r2SCAN-D4//PBE0-D3(BJ) predicts that the gas-phase reaction SiH(OMe)3 → SiH(OMe)2 + OMe (remark: not checked against measurements) has an enthalpy of bond dissociation at 298 K of 471.5 kJ mol⁻¹.
HSE06 hybrid DFT gives the Al-F pair (Al_Hf–F_O) in HfZrO4 in Pc, monoclinic (ordered alloy, lowest-energy configuration for each charge state) (remark: the supercell may bias an open shell's anisotropy; not checked against measurements) a linear strain dependence of the formation energy under in-plane biaxial tension on (001), defect charge -1, Fermi level pinned at the valence band edge of -11 meV/% and a strain sensitivity of the charged-state formation energy at the VBM, q = -1, uniaxial tensile stress along [100], signed per unit tensile strain of -5 meV/%.
r2SCAN meta-GGA gives the Σ57 (558)[1-10] symmetric tilt grain boundary in bcc Nb a smallest distance between two Nb atoms of 2.51 angstrom.
ωB97X-D3(BJ) gives the reactant complex of the gas-phase reaction Al(CH3CH(CH3)O)(CH3)2 + Si(O)(OSiH3)3 → Al(CH3CH(CH2)O)(CH3)2 + Si(OH)(OSiH3)3 (doublet; second reactant: a molecular model of a non-bridging oxygen, which is an Si-O radical; surface modeled: silica) a C-H bond length (bond that breaks during the reaction) of 1.10 angstrom, a Mayer bond index of the C-H bond that the reaction cleaves of 0.96, a r_O–H (bond formed during the reaction) of 4.08 angstrom and a Mayer bond order (MBO) of the O–H bond created during the reaction of 0.00.